Calculated properties

1. Pb3Sn2S2Se3 (R3m), biaxial ε∥ = -0.5%, (11-20) plane: HSE06 hybrid DFT theoretical smallest valence-to-conduction band gap at the same k-point 0.330 eV, energy difference ΔE with respect to the unstrained lattice 0.274 meV atom⁻¹, mean in-plane stress σ∥ (positive = tensile) -0.193 GPa
2. Sn2PbSSeTe (I4mm): HSE06 hybrid DFT theoretical band gap 0.27 eV
3. VFeRhPt (Pmmm), +1% uniaxial strain along [001], other dimensions held: r2SCAN+rVV10 (remark: doubtful) magnetic moment per atom 0.42 μB per atom
4. WPt2 (I4/mmm): DFT (PBEsol) lowest zone-center optical phonon frequency (negative if imaginary) 75.60 1/cm
5. ordered In0.6Ga0.2Al0.2N (R3m): r2SCAN meta-GGA electron effective mass m* 0.08 m₀
6. CaCu3Ge (P4mm): WC near-Fermi-level density of states (DOS, window half-width ≈ 0.2 eV) 0.419 states/eV per atom
7. ordered Rb0.5Cs0.25K0.25AgS (C2/m), biaxial ε∥ = -1%, (100) plane: DFT (PBEsol) energy difference ΔE with respect to the unstrained lattice 2.008 meV atom⁻¹, mean in-plane stress σ∥ (positive = tensile) -1.246 GPa
8. BaAg2InSn (I-4m2): DFT (PBEsol) second-order elastic constant C33 75.07 GPa, second-order elastic constant C44 26.89 GPa, direction-averaged Drude plasma frequency 5.233 eV, in-plane Drude plasma frequency 5.849 eV, ωp ∥ c 3.705 eV, direction-averaged resistivity scaling figure of merit (ρ0λ) 13.39 10⁻¹⁶ Ω m²
9. Ruddlesden-Popper Sr2TiO4, biaxial ε∥ = +1.5%, (110) plane: HSE06 hybrid DFT theoretical smallest valence-to-conduction band gap at the same k-point 3.699 eV, energy difference ΔE with respect to the unstrained lattice 4.789 meV atom⁻¹, mean in-plane stress σ∥ (positive = tensile) 3.963 GPa
10. BaZnAsF (P4/nmm): PET-OMAD-S (machine-learned potential) isotropic shear modulus μ (Hill approximation) 28.57 GPa, isotropic Young's modulus in the Voigt–Reuss–Hill (VRH) scheme 72.32 GPa, second-order elastic constant C11 100.7 GPa, second-order elastic constant C12 26.61 GPa, second-order elastic constant C13 36.22 GPa, second-order elastic constant C33 68.13 GPa
11. ordered AlAs0.2Sb0.8 (R3m), +3% uniaxial strain parallel to [1-100]: r2SCAN meta-GGA energy difference ΔE with respect to the unstrained lattice 6.900 meV atom⁻¹, uniaxial stress (tension positive) 2.628 GPa
12. CsIBr2 (P6_3/mmc): DFT (PBEsol) theoretical smallest valence-to-conduction band gap at the same k-point 2.063 eV